First-principles data

crystal, space group, method, principal EFG component V_zz at the Ni site [×10²¹ V/m²], η of the EFG at Ni, absolute value of the nuclear quadrupole coupling constant of nickel [MHz], highest NQR transition frequency for Ni [MHz], principal EFG component V_zz at the Zn site [×10²¹ V/m²]
Ni₃Zn, #221, DFT (r2SCAN), -0.49, 0.00, 1.92, 0.961, 0.00